Simulation summary

crystal  symmetry  theory  lattice constant a [Å]  lattice constant c [Å]  lab value
covellite CuS  P63/mmc, hexagonal  PBE  3.804  16.49  a = 3.79, c = 16.38 Å (covellite type (B18))